Formula	Space group	System	Functional	Remark	Result	experimental value
AgAlO2	I-42d	(110) surface, 7.0 Å film	BLYP	doubtful: it includes the strain energy of another functional's geometry	surface formation energy 1.05 J m-2	-
Ga3AlP2Sb2	R3m, #160	point defect Cd(Ga) (site 1 of 3), 1 in 12	PBEsol	-	substitutional energy 0.29 eV	-
Sr4Pd4Au4As4BiSb3	I4mm, #107	-	r2SCAN+SOC	-	density of electronic states g(E) within roughly 0.4 eV on either side of the Fermi level 0.400 states/eV per atom	-
AgCl	R3m	(11-20) surface, 4.2 Å film	HSE12	-	theoretical band gap E_g 3.83 eV	bulk AgCl (Fm-3m): band gap 3.2 eV (298 K)